{"compound": "gaseous Ni(PMe3)", "system": "name: (trimethylphosphine)nickel", "method": "ωB97M-V//ωB97X-D3(BJ)", "remark": "not checked against measurements; unsure, as CCSD(T) disagrees; the double hybrid and the other functionals disagree; a ground state's spin is unsure", "vertical ionization energy [eV]": 5.39, "IP_ad [eV]": 5.24, "EA_ad (anion is a loosely bound fragment complex) [eV]": 0.23}
{"compound": "gaseous CoH(CO)", "system": "name: carbonylhydridocobalt", "method": "r2SCAN-D4//ωB97X-D3(BJ)", "remark": "not checked against measurements", "vertical ionization energy [eV]": 9.09, "E(neutral) − E(anion) with both at the neutral equilibrium geometry [eV]": 1.05}
{"compound": "gaseous Ta(NH2)5", "system": "name: pentaamidotantalum", "method": "B2GP-PLYP-D3(BJ)//ωB97X-D3(BJ)", "remark": "not checked against measurements", "vertical ionization energy [eV]": 8.36, "IP_ad [eV]": 7.59, "electron affinity E(optimized neutral) − E(optimized anion) [eV]": -0.08, "first VDE of the corresponding monoanion [eV]": 0.41}
{"compound": "gaseous VH3", "system": "name: vanadium trihydride", "method": "r2SCAN-D4//ωB97X-D3(BJ)", "remark": "not checked against measurements", "vertical ionization energy [eV]": 9.39, "adiabatic ionisation energy to the rearranged cation [eV]": 7.07, "E(neutral) − E(anion) with both at the neutral equilibrium geometry [eV]": 1.02, "electron affinity E(optimized neutral) − E(optimized anion) [eV]": 1.41, "first VDE of the corresponding monoanion [eV]": 1.63}
{"compound": "gaseous PCl5", "system": "name: phosphorus pentachloride", "method": "B2GP-PLYP-D3(BJ)//ωB97X-D3(BJ)", "vertical ionization energy [eV]": 10.73}
{"compound": "gaseous AlH2(NiPr2)", "system": "name: (diisopropylamido)dihydridoaluminium", "method": "PBE0-D3(BJ)//ωB97X-D3(BJ)", "vertical ionization energy [eV]": 7.96}
{"compound": "gaseous GeI2", "system": "name: diiodogermylene", "method": "CCSD(T)//ωB97X-D3(BJ)", "vertical ionization energy [eV]": 8.96}
{"compound": "gaseous CH3CF2CH3", "system": "name: 2,2-difluoropropane", "method": "PBE0-D3(BJ)//ωB97X-D3(BJ)", "vertical ionization energy [eV]": 11.81, "IP_ad [eV]": 10.94}
{"compound": "gaseous Rh(hfac)(CO)2", "system": "name: dicarbonyl(hexafluoroacetylacetonato)rhodium", "method": "B2GP-PLYP-D3(BJ)//ωB97X-D3(BJ)", "remark": "not checked against measurements", "vertical ionization energy [eV]": 9.33, "IP_ad [eV]": 9.14, "E(neutral) − E(anion) with both at the neutral equilibrium geometry [eV]": 1.30, "electron affinity E(optimized neutral) − E(optimized anion) [eV]": 1.80, "first VDE of the corresponding monoanion [eV]": 2.06}
{"compound": "gaseous SeCl3", "system": "name: selenium trichloride", "method": "B2GP-PLYP-D3(BJ)//ωB97X-D3(BJ)", "remark": "not checked against measurements", "vertical ionization energy [eV]": 9.44, "IP_ad [eV]": 8.09, "E(neutral) − E(anion) with both at the neutral equilibrium geometry [eV]": 2.97, "first VDE of the corresponding monoanion [eV]": 4.19}
{"compound": "gaseous Ta(OEt)", "system": "name: ethoxotantalum", "method": "CCSD(T)//ωB97X-D3(BJ)", "remark": "not checked against measurements; spin-contaminated", "vertical ionization energy [eV]": 6.63, "E(neutral) − E(anion) with both at the neutral equilibrium geometry [eV]": 0.26, "electron affinity E(optimized neutral) − E(optimized anion) [eV]": 0.32}
{"compound": "gaseous SiF3", "system": "name: silicon trifluoride", "method": "ωB97M-V//ωB97X-D3(BJ)", "remark": "not checked against measurements", "vertical ionization energy [eV]": 10.52, "E(neutral) − E(anion) with both at the neutral equilibrium geometry [eV]": 1.76, "first VDE of the corresponding monoanion [eV]": 3.25}
{"compound": "gaseous WClBr4", "system": "name: tetrabromochlorotungsten", "method": "PBE0-D3(BJ)//ωB97X-D3(BJ)", "remark": "not checked against measurements", "vertical ionization energy [eV]": 8.37, "IP_ad [eV]": 8.25, "E(neutral) − E(anion) with both at the neutral equilibrium geometry [eV]": 3.17, "electron affinity E(optimized neutral) − E(optimized anion) [eV]": 3.40, "first VDE of the corresponding monoanion [eV]": 3.51}
{"compound": "gaseous GeFI", "system": "name: fluoroiodogermylene", "method": "B2GP-PLYP-D3(BJ)//ωB97X-D3(BJ)", "vertical ionization energy [eV]": 9.73}
{"compound": "gaseous NbF4(NHMe)", "system": "name: tetrafluoro(methylamido)niobium", "method": "PBE0-D3(BJ)//ωB97X-D3(BJ)", "remark": "not checked against measurements", "vertical ionization energy [eV]": 10.24, "E(neutral) − E(anion) with both at the neutral equilibrium geometry [eV]": 1.00, "electron affinity E(optimized neutral) − E(optimized anion) [eV]": 1.55, "first VDE of the corresponding monoanion [eV]": 2.10}
{"compound": "gaseous ReO(OMe)", "system": "name: methoxooxorhenium", "method": "r2SCAN-D4//ωB97X-D3(BJ)", "remark": "not checked against measurements", "vertical ionization energy [eV]": 7.90, "IP_ad [eV]": 7.84, "E(neutral) − E(anion) with both at the neutral equilibrium geometry [eV]": 1.34, "electron affinity E(optimized neutral) − E(optimized anion) [eV]": 1.54, "first VDE of the corresponding monoanion [eV]": 1.79}
{"compound": "gaseous B2Cl4", "system": "name: diboron tetrachloride", "method": "r2SCAN-D4//ωB97X-D3(BJ)", "remark": "this method's mean absolute error is over its lab check's limit", "vertical ionization energy [eV]": 10.10, "electron affinity E(optimized neutral) − E(optimized anion) [eV]": 1.98}
{"compound": "gaseous WF6", "system": "name: tungsten hexafluoride", "method": "r2SCAN-D4//ωB97X-D3(BJ)", "remark": "not checked against measurements", "vertical ionization energy [eV]": 14.36, "IP_ad [eV]": 13.74, "E(neutral) − E(anion) with both at the neutral equilibrium geometry [eV]": 2.10, "electron affinity E(optimized neutral) − E(optimized anion) [eV]": 2.67, "first VDE of the corresponding monoanion [eV]": 3.13}
{"compound": "gaseous TiF(NH2)", "system": "name: amidofluorotitanium", "method": "CCSD(T)//ωB97X-D3(BJ)", "remark": "not checked against measurements", "vertical ionization energy [eV]": 7.20, "IP_ad [eV]": 7.04}
{"compound": "gaseous AlCl2(SMe)", "system": "name: dichloro(methanethiolato)aluminium", "method": "PBE0-D3(BJ)//ωB97X-D3(BJ)", "remark": "not checked against measurements", "vertical ionization energy [eV]": 9.66, "IP_ad [eV]": 9.23, "electron affinity E(optimized neutral) − E(optimized anion) [eV]": 1.15, "first VDE of the corresponding monoanion [eV]": 2.28}
{"compound": "gaseous InH3(NHMe2)", "system": "name: (dimethylamine)trihydridoindium", "method": "PBE0-D3(BJ)//ωB97X-D3(BJ)", "remark": "not checked against measurements", "vertical ionization energy [eV]": 9.29, "adiabatic IP (cation fragments into a weakly bound complex) [eV]": 7.29}
{"compound": "gaseous AlH3(SMe2)", "system": "name: (dimethyl sulfide)trihydridoaluminium", "method": "ωB97M-V//ωB97X-D3(BJ)", "remark": "not checked against measurements", "vertical ionization energy [eV]": 9.98, "IP_ad [eV]": 8.83, "EA_ad (anion is a loosely bound fragment complex) [eV]": 0.40, "negative-ion vertical detachment energy (ion made up of loosely held fragments) [eV]": 3.91}
{"compound": "gaseous ZrCl(NH2)2", "system": "name: diamidochlorozirconium", "method": "B2GP-PLYP-D3(BJ)//ωB97X-D3(BJ)", "remark": "not checked against measurements", "vertical ionization energy [eV]": 6.49, "IP_ad [eV]": 6.41, "E(neutral) − E(anion) with both at the neutral equilibrium geometry [eV]": 0.40, "electron affinity E(optimized neutral) − E(optimized anion) [eV]": 0.53, "first VDE of the corresponding monoanion [eV]": 0.63}
{"compound": "gaseous RuOF", "system": "name: fluorooxoruthenium", "method": "B2GP-PLYP-D3(BJ)//ωB97X-D3(BJ)", "remark": "not checked against measurements; a ground state's spin is unsure; spin-contaminated", "vertical ionization energy [eV]": 8.88, "IP_ad [eV]": 8.93, "E(neutral) − E(anion) with both at the neutral equilibrium geometry [eV]": 1.94, "electron affinity E(optimized neutral) − E(optimized anion) [eV]": 1.88, "first VDE of the corresponding monoanion [eV]": 3.34}